Compound; Symmetry; System; Theory; Remark; Result
CrN; Immm; (101) surface, ending in N over Cr; DFT-r2SCAN; -; E_surf 3.38 J/m^2
tetragonal Be2GeSiAs4; I-4; Fe atom occupying a Ge lattice site, in the growth that favours it most; r2SCAN with HSE06 band edges; -; defect formation enthalpy with the Fermi energy at midgap 1.20 eV
Bi12NiO20; I23; -; DFT-r2SCAN; -; local magnetic moment on Ni 1.96 Bohr magnetons
monoclinic BeAs2 (001) surface; C2/c; terminated by BeAs over 2 As, from the bulk band edges; DFT-HSE06; -; electron affinity χ 3.84 eV
tetragonal ZrAl3 (101) surface; -; terminated by half a plane of Al over Al, Al and Zr; DFT-r2SCAN; -; E_surf 1.84 J/m^2
Ca2NiSn2; C2/m; (001) surface, ending in Ca over Sn; DFT-r2SCAN; -; outward relaxation of surface Ca atoms relative to the slab center 0.05 angstrom
beta-Si3N4; P63/m; interstitial Na, in the growth that favours it most; r2SCAN with HSE06 band edges; further charges may be stable; E_f(q = +1, E_F = E_VBM) -2.12 eV
tetragonal LaPt2B2C (101) surface; I4/mmm; terminated by half a plane of La over Pt; DFT-r2SCAN; -; outward relaxation of surface La atoms relative to the slab center -0.18 angstrom
cubic Ba4TiP4 (110) surface; P-43n; terminated by Ba over P, Ba, BaP, TiP, Ba, P (out of BaP) and BaP, from the bulk band edges; r2SCAN+rVV10; -; electron affinity χ 1.24 eV
orthorhombic YTeI; Pmmn; -; r2SCAN+rVV10; -; "computed min. direct gap 1.70 eV; computed band gap with SOC 1.44 eV"
orthorhombic NaIO2F2 (111) surface; Cmcm; terminated by half a plane of NaF2 over O, from the bulk band edges; DFT-r2SCAN; -; E_vac − E_VBM 7.54 eV
wurtzite MgTe; -; Sc atom occupying a Mg lattice site; r2SCAN+rVV10 with HSE06 band edges; -; free-to-bound emission linewidth at 300 K (hole capture in charge state 0) 0.30 eV
tetragonal Sr2MnMoO6 (101) surface; I4/m; terminated by half a plane of Mn over O; r2SCAN+U; -; outward relaxation of surface Mn atoms relative to the slab center -0.31 angstrom
monoclinic CsNb(PO4)2 (001) surface; C2/m; terminated by half a plane of Cs over O, from the bulk band edges; DFT-r2SCAN; -; electron affinity χ 2.63 eV
BaGe2P2; P42mc; -; DFT-r2SCAN; -; "Ge–P nearest-neighbor distance 2.32 angstrom; Ba–P nearest-neighbor distance 3.34 angstrom"
triclinic IrP3O9 (01-1) surface; P-1; terminated by O over P; DFT-r2SCAN; -; average surface stress (f_xx + f_yy)/2 (positive in tension) 0.2 N/m
alpha-FeP4; P21/c; (001) surface, ending in half a plane of P over P, 2 P and Fe, from the bulk band edges; DFT-HSE06; -; E_vac − E_VBM 5.89 eV
Y3CuO6; P-1; V on Cu's site, in equilibrium with the phases into which the crystal would decompose; r2SCAN with HSE06 band edges; further charges may be stable; "E_f(q = +2, E_F = E_VBM) -0.16 eV; E_f(q = +1, E_F = E_VBM) 1.02 eV"
wurtzite-stannite Cu2CdGeS4; Pmn21; (120) surface, ending in Ge over CuS; DFT-r2SCAN; -; "offset of occupied surface levels above the VB edge 0.15 eV; average surface stress (f_xx + f_yy)/2 (positive in tension) 0.0 N/m"
orthorhombic CsLiSO4; Pnma; F atom occupying an O lattice site, site 4c at 0.04 0.25 0.58; r2SCAN with HSE06 band edges; The perfect crystal gains by a distortion that a defect or a carrier set off in another calculation, so it is probably unstable at 0 K, and these numbers are for the undistorted form; "unpaired electron number in the q = +1 state 0.00; unpaired electron number in the q = 0 state 1; unpaired electron number in the q = -1 state 0.00"
monoclinic GeS; P2_1/m; native S interstitial, in the growth that favours it most; r2SCAN+rVV10 with HSE06 band edges; The perfect crystal gains by a distortion that a defect or a carrier set off in another calculation, so it is probably unstable at 0 K, and these numbers are for the undistorted form; "E_f(q = +2, E_F = E_VBM) 2.34 eV; E_f(q = +1, E_F = E_VBM) 1.98 eV; E_f(q = 0, E_F = E_VBM) 1.62 eV; E_f(q = -1, E_F = E_VBM) 2.64 eV"
triclinic Ca4P6O19; P-1; S atom occupying an O lattice site, site 2i at 0.18 0.97 0.44, in the growth that favours it most; r2SCAN with HSE06 band edges; -; "E_f(q = +2, E_F = E_VBM) -1.43 eV; E_f(q = +1, E_F = E_VBM) -0.49 eV; E_f(q = 0, E_F = E_VBM) 0.92 eV; E_f(q = -2, E_F = E_VBM) 10.14 eV"
tetradymite-type Sb2Te2Se; R-3m; N on Se's site, in the growth that favours it most; r2SCAN+rVV10 with HSE06 band edges; -; defect formation enthalpy with the Fermi energy at midgap 2.72 eV
NiRhCuZn; F-43m; neutral Cu vacancy, Cu-rich; DFT-r2SCAN; -; "unrelaxed formation energy E_f 1.62 eV; change in total magnetization -1 Bohr magnetons"
tetragonal CeCu2Ge2 (101) surface; I4/mmm; terminated by half a plane of Ce over Cu; DFT-r2SCAN; -; E_surf 1.38 J/m^2
hexagonal La3CuGeS7; P6_3; Zr atom occupying a La lattice site, in the growth that favours it most; r2SCAN with HSE06 band edges; further charges may be stable; "E_f(q = +1, E_F = E_VBM) -0.36 eV; E_f(q = 0, E_F = E_VBM) 1.63 eV; E_f(q = -1, E_F = E_VBM) 4.08 eV; E_f(q = -2, E_F = E_VBM) 6.65 eV; E_f(q = -3, E_F = E_VBM) 8.82 eV"
AgSnO(PO4); C2/c; interstitial H; DD-RSH-CAM; further charges may be stable; "(+/−) transition level above the valence band 4.56 eV; (+/−) transition level below the conduction band 0.54 eV"
FeAl3; P42/mnm; (101) surface, ending in Fe over Al; DFT-r2SCAN; -; work function φ 4.65 eV
tetragonal LaCuOSe (100) surface; P4/nmm; terminated by LaCuOSe over LaCuOSe, from the bulk band edges; DFT-HSE06; -; E_vac − E_VBM 4.21 eV
L12 Pd3Sn (111) surface; Pm-3m; terminated by Pd3Sn over Pd3Sn; DFT-r2SCAN; -; E_surf 1.28 J/m^2
CuSc0.767Al0.233O2; P6_3/mmc; substitutionally disordered alloy; DFT-HSE06; -; "computed band gap with SOC 3.58 eV; computed min. direct gap 3.82 eV; computed band gap bowing parameter 0.75 eV"
beta-K2CO3; -; native O interstitial, in the growth that favours it most; r2SCAN with HSE06 band edges; -; "E_f(q = +1, E_F = E_VBM) 2.85 eV; E_f(q = 0, E_F = E_VBM) 2.62 eV; E_f(q = -1, E_F = E_VBM) 4.90 eV; E_f(q = -2, E_F = E_VBM) 8.24 eV"